DFT results

crystal	case	theory	remark	initial-state O 1s core-level shift (CLS) from the mean O binding energy in the defect-free film [eV]	defect-induced initial-state shift in the O 1s binding energy of the same atom [eV]
amorphous multicomponent oxide with In, Ga and Zn cations in a mole ratio of 3:1:1	O atom (bonded to 1 In, 1 Ga and 1 Zn; 3.93 Å from the defect) at interstitial H (charge -1; as a hydroxyl; nearest metals Ga at 2.4 Å, Zn at 2.5 Å, In at 2.6 Å, In at 2.8 Å and In at 2.9 Å)	DFT (r2SCAN)	not checked against measurements; a learned potential made the glass; it may ionize in a larger cell; metals trap two of the electrons, and in HSE06 such forms are almost never as stable as charge +1; includes a lasting rearrangement of the glass; without the cell's charged background, about 0.2 eV higher per unit of positive charge; with the core hole its sign may differ	-0.11	0.10
amorphous indium zinc oxide with an atomic In:Zn ratio of 1:2	O atom (bonded to 2 In and 2 Zn; to 2 In and 3 Zn without the defect; 2.99 Å from the defect) at interstitial H (charge -1; as a hydroxyl; nearest metals Zn at 2.4 Å, Zn at 2.5 Å, In at 2.9 Å, Zn at 3.0 Å and In at 3.1 Å)	DFT (r2SCAN)	not checked against measurements; a learned potential made the glass; it may ionize in a larger cell; metals trap two of the electrons, and in HSE06 such forms are almost never as stable as charge +1; includes a lasting rearrangement of the glass; without the cell's charged background, about 0.2 eV higher per unit of positive charge; with the core hole its sign may differ	-0.47	-0.01
amorphous multicomponent oxide with In, Ga and Zn cations in a mole ratio of 2:3:1	O atom (bonded to 3 In and 1 Zn; 2.61 Å from the defect) at an O vacancy holding one H (charge +1; as H on metal; the missing O was bonded to 3 In and 1 Ga; nearest metals In at 2.3 Å, In at 2.4 Å, Ga at 2.4 Å, In at 2.5 Å and Ga at 2.8 Å)	DFT (r2SCAN)	not checked against measurements; a learned potential made the glass; without the cell's charged background, about 0.2 eV higher per unit of positive charge; with the core hole its sign may differ	0.45	0.23
amorphous-phase Ga2O3	O atom (bonded to 3 Ga; 3.08 Å from the defect) at an O vacancy (charge +2; the missing O was bonded to 3 Ga; nearest metals Ga at 1.9 Å, Ga at 1.9 Å, Ga at 2.0 Å, Ga at 3.1 Å and Ga at 3.2 Å)	DFT (r2SCAN)	not checked against measurements; a learned potential made the glass; without the cell's charged background, about 0.2 eV higher per unit of positive charge; with the core hole its sign may differ	-0.52	-0.18
amorphous indium zinc oxide with an atomic In:Zn ratio of 1:1	O atom (bonded to 2 In and 2 Zn; 3.81 Å from the defect) (the lower in shift of 2 such) at interstitial H (charge -1; as a hydroxyl; nearest metals In at 2.6 Å, In at 2.7 Å, In at 3.2 Å, In at 3.2 Å and In at 3.4 Å)	DFT (r2SCAN)	not checked against measurements; a learned potential made the glass; it may ionize in a larger cell; metals trap two of the electrons, and in HSE06 such forms are almost never as stable as charge +1; without the cell's charged background, about 0.2 eV higher per unit of positive charge; with the core hole its sign may differ	-0.03	-0.04
amorphous indium zinc oxide with an atomic In:Zn ratio of 1:3	O atom (bonded to 4 Zn; 3.33 Å from the defect) at an O vacancy with one H 3.9 Å away (charge -1; as H on metal; the missing O was bonded to 1 In and 3 Zn; the metals nearest to the vacant site are Zn at 1.5 Å, Zn at 1.7 Å, Zn at 1.8 Å, Zn at 2.6 Å and Zn at 2.9 Å)	DFT (r2SCAN)	not checked against measurements; a learned potential made the glass; metals trap two of the electrons, and in HSE06 such forms are almost never as stable as charge +1; without the cell's charged background, about 0.2 eV higher per unit of positive charge; with the core hole its sign may differ	-0.28	0.08
amorphous gallium zinc oxide with an atomic Ga:Zn ratio of 2:1	O atom (bonded to 2 Ga and 1 Zn; 3.36 Å from the defect) (the lower in shift of 2 such) at an O vacancy with two H 3.4 and 5.8 Å away (charge +2; as one H on metal and a hydroxyl; the missing O was bonded to 2 Ga and 1 Zn; the metals nearest to the vacant site are Ga at 1.7 Å, Ga at 2.0 Å, Zn at 2.2 Å, Ga at 3.3 Å and Zn at 3.4 Å)	DFT (r2SCAN)	not checked against measurements; a learned potential made the glass; includes a lasting rearrangement of the glass; without the cell's charged background, about 0.2 eV higher per unit of positive charge; with the core hole its sign may differ	0.11	0.00
amorphous InGaZnO4 of low density (5.24 g/cm³)	O atom (neighbours Ga at 1.86 Å (which has 3 O), Zn at 1.99 Å (4 O), In at 2.09 Å (5 O); 2.78 Å from the defect) at an O vacancy (charge 0; the missing O was bonded to 2 Ga and 1 Zn; nearest metals Ga at 1.3 Å, Ga at 1.5 Å, Zn at 3.1 Å, Ga at 3.9 Å and In at 3.9 Å)	DFT (r2SCAN)	not checked against measurements; a learned potential made the glass; with the core hole its sign may differ	-0.41	-0.21
amorphous In-Zn oxide (In:Zn = 1:5)	O atom (bonded to 3 Zn; to 4 Zn without the defect; 1.54 Å from the defect) at interstitial H (charge +1; as a hydroxyl; nearest metals Zn at 2.2 Å, Zn at 2.4 Å, Zn at 2.5 Å, Zn at 2.6 Å and Zn at 3.0 Å)	DFT (r2SCAN)	not checked against measurements; a learned potential made the glass; includes a lasting rearrangement of the glass; without the cell's charged background, about 0.2 eV higher per unit of positive charge; with the core hole its sign may differ	-0.22	-0.26
amorphous gallium zinc oxide with an atomic Ga:Zn ratio of 1:5	O atom (bonded to 1 Ga and 3 Zn; 3.75 Å from the defect) at interstitial H (charge -1; as a hydroxyl; nearest metals Zn at 2.3 Å, Zn at 2.3 Å, Zn at 2.4 Å, Zn at 2.4 Å and Zn at 2.5 Å)	DFT (r2SCAN)	not checked against measurements; a learned potential made the glass; it may ionize in a larger cell; metals trap two of the electrons, and in HSE06 such forms are almost never as stable as charge +1; includes a lasting rearrangement of the glass; without the cell's charged background, about 0.2 eV higher per unit of positive charge; with the core hole its sign may differ	0.36	-0.10
amorphous gallium zinc oxide with an atomic Ga:Zn ratio of 1:2	O atom (bonded to 1 Ga and 3 Zn; to 1 Ga and 2 Zn without the defect; 3.54 Å from the defect) at an O vacancy with one H 2.1 Å away (charge +1; as H on metal; the missing O was bonded to 3 Ga; the metals nearest to the vacant site are Ga at 1.9 Å, Ga at 2.2 Å, Ga at 2.4 Å, Zn at 2.6 Å and Zn at 2.7 Å)	DFT (r2SCAN)	not checked against measurements; a learned potential made the glass; without the cell's charged background, about 0.2 eV higher per unit of positive charge; with the core hole its sign may differ	-0.08	0.36
amorphous gallium zinc oxide with an atomic Ga:Zn ratio of 5:1	O atom (bonded to 2 Ga and 1 Zn; 3.05 Å from the defect) at interstitial H (charge -1; as a hydroxyl; nearest metals Ga at 2.3 Å, Zn at 2.4 Å, Ga at 2.6 Å, Ga at 3.1 Å and Zn at 3.2 Å)	DFT (r2SCAN)	not checked against measurements; a learned potential made the glass; metals trap two of the electrons; without the cell's charged background, about 0.2 eV higher per unit of positive charge; with the core hole its sign may differ	-0.43	0.00
amorphous gallium zinc oxide with an atomic Ga:Zn ratio of 1:1	O atom (bonded to 3 Zn; to 1 Ga and 2 Zn without the defect; 3.58 Å from the defect) at an O vacancy (charge +2; the missing O was bonded to 2 Ga and 1 Zn; nearest metals Zn at 1.6 Å, Ga at 2.2 Å, Ga at 2.6 Å, Zn at 3.2 Å and Ga at 3.3 Å)	DFT (r2SCAN)	not checked against measurements; a learned potential made the glass; includes a lasting rearrangement of the glass; without the cell's charged background, about 0.2 eV higher per unit of positive charge; with the core hole its sign may differ	-0.45	-0.72
amorphous In-Zn oxide (In:Zn = 5:1)	O atom (bonded to 3 In and 2 Zn; 3.41 Å from the defect) at interstitial H (charge +1; as a hydroxyl; nearest metals Zn at 2.4 Å, In at 2.7 Å, In at 2.8 Å, In at 3.0 Å and In at 3.5 Å)	DFT (r2SCAN)	not checked against measurements; a learned potential made the glass; without the cell's charged background, about 0.2 eV higher per unit of positive charge; with the core hole its sign may differ	0.09	-0.03
amorphous multicomponent oxide with In, Ga and Zn cations in a mole ratio of 1:2:1	O atom (bonded to 1 In, 1 Ga and 2 Zn; 3.25 Å from the defect) at interstitial H (charge -1; as H on metal; nearest metals Zn at 1.6 Å, Ga at 1.9 Å, Ga at 3.0 Å, Ga at 3.1 Å and Ga at 3.2 Å)	DFT (r2SCAN)	not checked against measurements; a learned potential made the glass; usually not the lowest form at this charge; without the cell's charged background, about 0.2 eV higher per unit of positive charge; with the core hole its sign may differ	0.33	0.22
amorphous indium gallium oxide with an atomic In:Ga ratio of 2:1	O atom (bonded to 4 In; 3.69 Å from the defect) at an O vacancy holding one H (charge +1; as H on metal; the missing O was bonded to 2 In and 1 Ga; nearest metals Ga at 1.9 Å, In at 2.1 Å, In at 2.7 Å, In at 3.3 Å and In at 3.5 Å)	DFT (r2SCAN)	not checked against measurements; a learned potential made the glass; without the cell's charged background, about 0.2 eV higher per unit of positive charge; with the core hole its sign may differ	0.07	0.03